Formula & Symmetry & System & Theory & Remark & Result \\
\hline
hydroxylated m-HfO$_{2}$($\bar{1}$11), 2.3 terminal OH nm⁻² and 2.3 bridging OH nm⁻² & - & ordered monolayer of the silanetriol C10H7F17O3Si (O-H* + R-Si(OH)3 → O-Si(OH)2R* + H2O, R = 1H,1H,2H,2H-perfluorodecyl), Γ = 2.29 molecules nm⁻², 1/cell & rev-vdW-DF2 & this kind of calculation missed its lab check; such changes were mostly too negative; the silanes aren't cross-linked; protons moved, so the layer isn't quite the equation's product; includes a rearrangement of the surface & work function shift ΔΦ on coating (vacuum-level step, excluding band bending) -0.27 eV \\
Ni-vacancy hopping along the (101) twin boundary in MnP-type NiSi & - & - & r2SCAN meta-GGA & not checked against measurements & segregation energy referenced to the identical defect in bulk NiSi (negative values favor segregation) -0.26 eV \\
P at the (114)[1$\bar{1}$0] Σ9 STGB of bcc W & - & interstitial, 4.69 solute atoms/nm² & PBEsol + Landauer transport & the same calculation in r2SCAN missed its lab check on pure metals' clean boundaries; the solute changed the boundary's structure; may not be converged & impurity-induced excess boundary resistance (resistance × area) 0.53 fΩ m²; resistance-area product 1.75 fΩ m²; R̄ 62.5 %; specific Landauer conductance (per unit area) 0.3566 ×10¹⁵ S/m² \\
a-InGaO (In:Ga = 2:1) & - & In atom (bonded to 5 O; 3.84 Å from the defect) at interstitial H (charge -1; as a hydroxyl; nearest metals Ga at 2.6 Å, In at 2.7 Å, In at 2.7 Å, In at 2.8 Å and Ga at 3.0 Å) & HSE06 on r2SCAN geometries & such values missed their lab check, which had only other elements; a learned potential made the glass; it may ionize in a larger cell; metals trap two of the electrons, and in HSE06 such forms are almost never as stable as charge +1 & ¹¹⁵In quadrupole coupling C_Q (eQV_zz/h) -342 MHz \\
cubic Y2O3 & Ia-3 & Zr on Y's site next to interstitial H, charge -1, spin 1/2, on the Y site with 6 O at a mean 2.28 Å, about C1 symmetry, nucleus: Zr with 6 O at 2.15 to 2.26 Å, part of the defect and with the most spin & DD-PBE0 on HSE06 geometries & hardly checked against measurements for such a metal; much of the isotropic part may be the PAW potential's error; the isotropic part is numerically unsure by about 3 MHz; the orbital term is left out, and may be large; the isotropic part lacks core polarization & isotropic hyperfine parameter a for zirconium-91 -52.1 MHz \\
H-passivated Ge(111), one H per top Ge, with 0.8 nm⁻² O added by adsorption & - & surface unit cell of 1.25 nm² & r2SCAN+rVV10 & from a provisional projection & avg. O–Ge ICOHP, added O bonded to 1 Ge and 1 H -6.93 eV; mean O-Ge bond order ICOBI for added O bonded to 1 Ge and 1 H 0.80; mean ICOHP(O–H) for added O with 1 Ge and 1 H neighbours -9.11 eV; mean oxygen–hydrogen bond order ICOBI for newly added oxygen bonded to 1 germanium and 1 hydrogen 0.82 \\
monoclinic Ga$_{2}$O$_{3}$ & - & Be–F complex (BeGa–FO), charge +1, at a 4-fold site of Ga and a 3-fold site of O, C1 symmetry, atom: the defect's F, with 1 Be, 2 Ga and 1 O as neighbours & r2SCAN meta-GGA & a nearby empty level may soften the modes too much & on-site force constant along the stiffest axis (all other atoms fixed) 5.17 eV/Å²; intermediate principal value of the onsite force-constant tensor Φ$_{ii}$ (all other atoms clamped) 4.52 eV/Å²; on-site force constant along the softest direction (all other atoms fixed) 4.22 eV/Å² \\
θ-Al$_{2}$O$_{3}$ & C2/m & C at an interstitial site (C$_{\mathrm{i}}$), in the energetically most favorable arrangement on its migration route & DFT (PBEsol) & not checked against measurements & lowest diagonal component of the elastic dipole tensor in its principal axes, for charge state -2 and a Fermi level at the valence band edge (positive if it swells the crystal) 14.4 eV; median eigenvalue of P$_{ij}$ for q = -2 and E$_{F}$ = E$_{v}$ (positive = lattice expansion) 16.7 eV; largest principal value of the elastic dipole tensor in charge state -2 with the Fermi level at the VBM (positive for lattice expansion) 24.6 eV \\
WS$_{2}$ (tungsten sulfide) & - & W recoil, 2H polytype, 6-fold S-coordinated, 150-atom supercell at 0 K, r2SCAN+rVV10 lattice constants, recoil along [1 -0.71 -0.29 -0.73], 24° from the nearest bond direction, impact parameter 1.0 Å to the S atom 2.2 Å ahead & r2SCAN molecular dynamics & not checked against measurements & displacement threshold T$_{d}$ for residual damage of any type 18.0 eV; E$_{d}$ (Frenkel defect, not necessarily of the primary knock-on atom) 18.0 eV \\
vapor-phase conversion of CoCl$_{2}$ into CoH(OH)Cl$_{2}$ via H$_{2}$O oxidative addition & - & - & PW6B95-D3(BJ)//ωB97X-D3(BJ) & the same calculation in ωB97M-V missed its lab check on transition metals' reaction enthalpies; a species has a lower, rearranged form & enthalpy change from reactants to products at 298 K 243.0 kJ mol⁻¹ \\
CuAu-ordered Ga$_{0.5}$Al$_{0.5}$As & P$\bar{4}$m2 & I on the As site (IAs), atomically ordered alloy & DD-RSH-CAM & - & closest iodine–aluminum distance, charge state 0 2.73 Å; I displacement from the ideal lattice site, charge state 0 0.14 Å \\
hydrogen interstitial (H_i) in a-In-Ga-Sn-O with In:Ga:Sn = 1:1:1 & - & Fermi energy at E$_{C}$, chemical potential set by ½H$_{2}$ & HSE06 hybrid DFT & a learned potential made the glass; not checked against measurements; some of its traps are shallow in r2SCAN, and may ionise in a larger cell & SD of E$_{form}$ over sites (charge state -1) 0.39 eV \\
aqueous-phase rupture of the Nb–N linkage in NbO(OH)₂-NHNbO(OH)₂, a molecular model of surface-oxidised niobium nitride, by water alone & - & 3 further explicit waters, in pure water, hydrolysis & ωB97M-V/SMD//B3LYP-D4 & this method missed its lab check; includes the metal's uptake of water; the metal may hold too few waters; forms with a further bridge, which can be much lower, were left out & free energy of the pre-reaction complex with respect to the isolated reactants at 25 °C -81.8 kJ mol⁻¹; ΔG‡ (Nb–N cleavage, 25 °C, vs. separated reactants) -53.8 kJ mol⁻¹; relative Gibbs energy of the post-reaction complex (25 °C, separated reactants as zero) -128.3 kJ mol⁻¹ \\
h-BN & P6$_{3}$/mmc & C–Si complex (CB–SiB), at the measured lattice, charge +1, spin 1/2, about C1 symmetry, nucleus: N with 2 B at 1.41 to 1.44 Å and 1 Si at 1.68 Å, 1.68 Å from the atom with the most spin & r2SCAN on HSE06 geometries & - & C$_{Q}$(¹⁴N) -1.39 MHz; local spin population from Voronoi analysis 0.065 electrons \\
F out-diffusion at the Si-terminated tetragonal MoSi$_{2}$(112) surface & - & weakest-bound F_ads of 4 per cell (4.8 atoms nm⁻²), starting 2.15–4.3 Å below the surface and ending in the first 2.15 Å below it, both at minimum-energy sites, coadsorbates staying on the surface & RPBE on rescaled rev-vdW-DF2 geometries & not checked against measurements; metastable, as a structure with a displaced host atom lies lower; not the effective barrier, as the route passes a lower minimum that would trap the atom & transition-state energy relative to the initial state, excluding zero-point energy 1.12 eV \\
Sc-doped wurtzite ZnO with Sc on 8.33% of cation sites and charge-compensating vacancies on 4.17% of cation sites & - & zero stress, single Zn$_{42}$Sc$_{4}$O$_{48}$ SQS, monodomain state & HSE06 hybrid DFT & not checked against measurements; functionals disagree widely & piezoelectric coefficient e$_{33}$ 2.52 C m⁻² \\
an As vacancy with added F near the interface of pseudomorphic In0.5Ga0.5As on InP(001) & - & 0.8 Å into the In0.5Ga0.5As from interface 1 & r2SCAN meta-GGA & one site in one model; not checked against measurements & dissociation energy for release of a free F atom, defect charge q = +2 in both initial and final states 5.60 eV; dissociation energy for release of a free F atom, defect charge q = +1 in both initial and final states 4.59 eV \\
substitutional F at a non-bridging O site bonded to one Si, near the interface of amorphous SiO$_{2}$ on single-layer MoS$_{2}$ & - & 3.4 Å deep in a-SiO$_{2}$, measured from interface 2 & HSE06+D3(BJ) & one site in one model & total spin magnetization in charge state 0 0.00 μB; distance from the F atom to its nearest bonded neighbor, Si, in the 0 charge state 1.572 Å; intrinsic atomic orbital (IAO) partial charge of F in charge state 0 -0.54 e \\
vacancy-compensated In-doped Pca2₁ HfO$_{2}$, In on 6.25% of cation sites and vacancies on 1.56% of O sites & - & (001) film under -2% biaxial strain, one quasirandom Hf$_{30}$In$_{2}$O$_{63}$ supercell, lowest of the unconstrained polarization-reversal paths found, 32 f.u. reversed & HSE06 on r2SCAN+rVV10 geometries & not checked against measurements & polarisation switching barrier 41.1 meV per formula unit \\
a parallel bilayer of MoSi2N4 midway between AbBcBbA BcCaCcB and AbBcBbA CaAbAaC stacking & - & at +4% biaxial strain, sites lettered from the bottom, anions in capitals & rev-vdW-DF2 & not checked against measurements & E$_{rel}$ vs. AbBcBbA BcCaCcB stacking 15.87 meV per unit cell; d$_{int}$ (distance between the layers' facing atomic planes) 3.073 Å \\
Re at the Mo(110)/β-Si$_{3}$N$_{4}$(0001) coincidence interface & - & 1.05 nm² of interface per solute atom, surface cell ratio 15:2, relative rotation 19.5°, residual Si$_{3}$N$_{4}$ strain 3.6% / 1.5% & DFT (PBEsol) & the same calculation in r2SCAN missed its lab check; an idealized interface, with no sites tried inside the Si3N4; the fracture surfaces are metastable; the parted face has a broken bond, near which the guest sits; includes a transfer of charge that parted faces wouldn't have & free-surface minus interface segregation energy per solute atom (Rice-Wang, negative = embrittling), with the solute on the Si$_{3}$N$_{4}$ fracture surface 0.89 eV \\
4H-SiC & P63mc & vanadium (V, which isn't a vacancy) on Si's site next to a vacancy of Si, on the hexagonal site of Si and the quasi-cubic site of Si, net spin 2 μB at charge -1 and 1 μB at charge -2 & HSE06 hybrid DFT & the spin is unsure; from an extrapolated curve; such barriers missed their lab check, and real ones can be far lower & E$_{b}$,n (classical, CC diagram, q = -1 before capture) 0.15 eV \\
fluorine-passivated Si$_{0.5}$Ge$_{0.5}$(100)-2×1 surface with a single F bonded to every dimer atom & - & etch step (*Ge)2(*GeF)SiF + F2(g) → (*Ge)(*GeF)SiF2 + *GeF (F2 breaking the Si-Ge back bond), site: Si, initial bonds: F 1.59 Å, Ge 2.38 Å, Ge 2.38 Å, Ge 2.46 Å, bond broken: 2.38 Å, cell area: 1.22 nm² & r2SCAN+rVV10 & not checked against measurements; one random arrangement of the alloy & product energy minus the sum of the isolated reactant energies -6.65 eV \\
amorphous Ga-Zn oxide (Ga:Zn = 1:1) & - & O atom (of a hydroxyl; neighbours Ga at 1.83 Å (which has 4 O), Ga at 1.92 Å (5 O); H at 1.013 Å; 1.01 Å from the defect) at interstitial H (charge +1; as a hydroxyl; nearest metals Zn at 2.5 Å, Ga at 2.5 Å, Ga at 2.5 Å, Ga at 2.6 Å and Zn at 2.8 Å) & r2SCAN with a full core hole & such values missed their lab check; a learned potential made the glass; includes a lasting rearrangement of the glass & O K-edge NEXAFS onset shift referenced to the same atom without the defect 1.09 eV; O K-edge XAS centroid shift vs. the same atom in the defect-free structure 0.94 eV \\
single Cl atom inserted into amorphous Ru$_{80}$P$_{20}$ & - & in one cell, at the highest saddle of the easiest endless path, with nearby atoms Ru 2.20, Ru 2.24, Ru 2.24, Ru 2.27, Ru 2.29, Ru 2.74 Å away & r2SCAN meta-GGA & a learned potential made the glass & atoms-in-molecules (AIM) net charge on the Cl atom -0.58 e; approximate partial molar volume of chlorine (per atom) 19.2 Å3; maximum host-atom displacement d$_{max}$ (found for ruthenium) 0.67 Å \\
a-GaZnO (Ga:Zn = 1:2) & - & O vacancy (charge +1) & r2SCAN meta-GGA & not checked against measurements; a learned potential made the glass; such forms are almost never the stable ones; some sites may ionize in a larger cell; some sites aren't minima in HSE06 & average overall EPR linewidth (standard deviation) from In, Ga and H hyperfine interactions for 29 sites 51.4 mT; smallest overall electron spin resonance rms line width due to In, Ga and H hyperfine structure among 29 sites 1.1 mT; rms width of the whole ESR spectrum from In, Ga and H hyperfine splittings (largest of 29 sites) 143.0 mT; standard deviation (1σ) across 29 sites of the overall rms ESR linewidth from In, Ga and H hyperfine coupling 35.9 mT \\
amorphous oxide with a metal composition of In:Ga:Zn = 2:1:1 & - & O atom (bonded to 1 In and 2 Ga; 2.65 Å from the defect) at interstitial H (charge -1; as a hydroxyl; nearest metals Zn at 2.6 Å, Ga at 2.7 Å, In at 2.7 Å, In at 2.7 Å and Zn at 3.1 Å) & HSE06 on r2SCAN geometries & such values missed their lab check; a learned potential made the glass; it may ionize in a larger cell; metals trap two of the electrons, and in HSE06 such forms are almost never as stable as charge +1 & ¹⁷O quadrupolar coupling constant C_Q 6.01 MHz \\
O-site N near the a-Al$_{2}$O$_{3}$/a-InGa$_{3}$Zn$_{2}$O$_{8}$ interface & - & 1.8 Å from interface 1 in a-Al$_{2}$O$_{3}$, coordinated by 2 Al and 1 Ga & TASK & one site in one model; the same calculation in HSE06 missed its lab check & effective Hubbard correlation energy U of the defect at charge 0 0.98 eV \\
protolytic cleavage of a ligand from Ga(CH$_{3}$)$_{3}$ by CH$_{3}$CH(CH$_{3}$)OH yielding Ga(CH$_{3}$CH(CH$_{3}$)O)(CH$_{3}$)$_{2}$ and CH$_{4}$ in the gas phase & - & - & transition-state theory with Eckart tunneling on ωB97M-V//ωB97X-D3(BJ) & this method missed its lab check on rates & log10 of the high-pressure-limit rate constant (cm³ molecule⁻¹ s⁻¹) at 100 °C -19.4; log10 of the high-pressure-limit rate constant (cm³ molecule⁻¹ s⁻¹) at 200 °C -18.6; log10 of the high-pressure-limit rate constant (cm³ molecule⁻¹ s⁻¹) at 300 °C -18.0; log10 of the high-pressure-limit rate constant (cm³ molecule⁻¹ s⁻¹) at 400 °C -17.5 \\
Co(CH3CH(CH2)NC(CH3)NCH(CH3)CH3) adsorbed on Co/Si-terminated CoSi(100) precovered with 15.4 Si per nm² & - & 1.56 nm² surface supercell & rev-vdW-DF2 & this method missed its lab check on clean surfaces; the surface itself rearranges; the layer rearranges into a higher form than its reference, and a lower one may exist; the layer is metastable & reaction energy to form it from solid cobalt and gaseous CH$_{4}$, NH$_{3}$ and H$_{2}$ 4.61 eV \\
Cl-passivated Ge(001)-(2×1) & - & reaction H(g) + Cl* → HCl(g) (abstraction by a radical) at a surface Sn atom next to Ge, surface cell area 2.56 nm² & HSE06-D3(BJ)//r2SCAN+rVV10 with a ωB97M-V cluster correction & r2SCAN+rVV10 missed its lab check on barriers & activation barrier from the adsorbed state 0.18 eV; E$_{TS}$ − E(separated reactants) 0.18 eV; reverse reaction barrier measured from an intermediate 1.58 eV; overall energy barrier including desorption (largest rise from any state to a later one) 0.28 eV \\
product complex of the gas-phase ligand exchange Pt(acac)2 + SiH2Cl2 → PtH(acac) + SiHCl2OC(CH3)(CHC(CH3)(O)) & - & singlet; acac: acetylacetonate & r2SCAN-D4//ωB97X-D3(BJ) & not checked against measurements & enthalpy relative to the separated reactants at 298 K -69.2 kJ mol⁻¹ \\